crystal; method; remark; result
orthorhombic LiC(011) deposited on orthorhombic Sb2Se3(101), fit 2; r²SCAN+rVV10; -; "work of separation per unit area 0.229 J/m^2; shortest nearest-neighbor distance across the interface 2.64 angstrom; dipole-induced potential shift at the interface -0.539 eV"
monoclinic Lu2SiO5(11-1) deposited on tetragonal SrS2(100); r²SCAN+rVV10; -; "work of separation per unit area 1.19 J/m^2; shortest nearest-neighbor distance across the interface 2.40 angstrom; dipole-induced potential shift at the interface -0.856 eV"
tetragonal AlInP2(001) [zincblende (100)] deposited on cubic NaCl(100); r²SCAN+rVV10; -; "work of separation per unit area 0.517 J/m^2; shortest nearest-neighbor distance across the interface 2.98 angstrom; dipole-induced potential shift at the interface 1.22 eV"
cubic TmAu(110) deposited on hexagonal CdS(11-20); r²SCAN+rVV10; this method failed a lab check: work of separation; work of separation per unit area 1.60 J/m^2
hexagonal Cr2AlC(0001) deposited on tetragonal MoO2(101); r²SCAN+rVV10; -; "work of separation per unit area 4.24 J/m^2; shortest nearest-neighbor distance across the interface 1.86 angstrom"
P63/mmc Co(0001) on P4/mmm Ba2Nb5O9(001); r²SCAN+rVV10; -; "work of separation per unit area 1.44 J/m^2; shortest nearest-neighbor distance across the interface 2.49 angstrom; ΔΦ (Co relative to Ba2Nb5O9) 2.03 eV"
orthorhombic Pt2Ge3(100) deposited on trigonal SrMg2N2(0001); r²SCAN+rVV10; this method failed a lab check: work of separation; work of separation per unit area 1.86 J/m^2
rock-salt TbAs(100) deposited on orthorhombic Na2PtO2(010); r²SCAN+rVV10; this method failed a lab check: work of separation; work of separation per unit area 0.915 J/m^2
cubic Ir(111) deposited on α-Al(111); r²SCAN+rVV10; -; "work of separation per unit area 5.84 J/m^2; shortest nearest-neighbor distance across the interface 2.53 angstrom; ΔΦ (Ir relative to Al) 1.44 eV"
C2/m MgMoO4(110) on P-4m2 AlGaAs2(100) [zincblende (110)]; r²SCAN+rVV10; -; "work of separation per unit area 0.618 J/m^2; shortest nearest-neighbor distance across the interface 1.81 angstrom; dipole-induced potential shift at the interface -1.64 eV"
cubic TaC(100) deposited on cubic GaAs(110); r²SCAN+rVV10; this method failed a lab check: work of separation; work of separation per unit area 0.918 J/m^2
β-Mo2N(001) deposited on rhombohedral AgScO2(01-12); r²SCAN+rVV10; this method failed a lab check: work of separation; work of separation per unit area 1.60 J/m^2
tetragonal GeO2(110) deposited on trigonal BaZnO2(10-12), fit 3; r²SCAN+rVV10; -; "work of separation per unit area 1.97 J/m^2; shortest nearest-neighbor distance across the interface 1.81 angstrom; dipole-induced potential shift at the interface 3.39 eV"
cubic RhSi(110) deposited on orthorhombic Sc2Te3(001); r²SCAN+rVV10; this method failed a lab check: work of separation; work of separation per unit area 0.906 J/m^2
I4/mmm Pt2Si(112) on I4mm BaSrTi2O6(100) [perovskite (110)]; r²SCAN+rVV10; this method failed a lab check: work of separation; work of separation per unit area 1.07 J/m^2
P63/mmc InSe(0001) on I41/a BaMoO4(101); r²SCAN+rVV10; -; "work of separation per unit area 0.227 J/m^2; shortest nearest-neighbor distance across the interface 3.09 angstrom; dipole-induced potential shift at the interface 0.293 eV"
D022 NbGa3(101) deposited on hexagonal C(0001); r²SCAN+rVV10; -; "work of separation per unit area 0.369 J/m^2; shortest nearest-neighbor distance across the interface 3.23 angstrom; ΔΦ (NbGa3 relative to C) -0.0530 eV"
tetragonal SrMoO4(001) deposited on defect chalcopyrite ZnAl2Se4(100); r²SCAN+rVV10; -; "work of separation per unit area 0.216 J/m^2; shortest nearest-neighbor distance across the interface 3.10 angstrom; dipole-induced potential shift at the interface 0.495 eV"
tetragonal CaO2(001) deposited on rhombohedral NaRhO2(0001); r²SCAN+rVV10; -; "work of separation per unit area 0.494 J/m^2; shortest nearest-neighbor distance across the interface 2.42 angstrom; dipole-induced potential shift at the interface 0.475 eV"
fcc Au(111) deposited on trigonal CaMg2As2(0001); r²SCAN+rVV10; this method failed a lab check: work of separation; work of separation per unit area 1.39 J/m^2
tetragonal TaO2(100) deposited on rhombohedral MgCN2(01-12), fit 2; r²SCAN+rVV10; this method failed a lab check: work of separation; work of separation per unit area 0.788 J/m^2
tetragonal BiOI(001) deposited on cubic CsAu(100); r²SCAN+rVV10; -; "work of separation per unit area 0.240 J/m^2; shortest nearest-neighbor distance across the interface 3.13 angstrom; dipole-induced potential shift at the interface -0.414 eV"
orthorhombic Sr3As4(010) deposited on cubic SrTiO3(110); r²SCAN+rVV10; -; "work of separation per unit area 1.11 J/m^2; shortest nearest-neighbor distance across the interface 2.28 angstrom; dipole-induced potential shift at the interface -0.392 eV"
cubic YSe(100) deposited on hexagonal BeO(11-20); r²SCAN+rVV10; this method failed a lab check: work of separation; work of separation per unit area 0.357 J/m^2